Computed values

formula  symmetry  theory  lattice parameter along the a axis [Å]  lattice parameter c [Å]  calculated density [g cm⁻³]  average nearest-neighbour interatomic distance [Å]
CoCuSn₃  P6₃mc, #186  r2SCAN  4.198  12.65  8.228  2.593